According to WC, V2Ru (space group P-3m1) (on the lattice of Ta2Ru) has a density of states within about 0.2 eV of the Fermi level of 0.825 states/eV per atom.